1. InGaZnO4 in the amorphous state, metal atom (of those within 4 Å) whose 1s level changes most at interstitial H (charge +1): r2SCAN ΔSCF (remark: not checked against measurements; a learned potential made the glass; some sites include a lasting rearrangement of the glass) scatter (1σ) of the core-level Ga 2p binding-energy shift (over 26 sites where that is Ga) 0.24 eV, scatter (1σ) of the core-level In 3d binding-energy shift (over 13 sites where that is In) 0.31 eV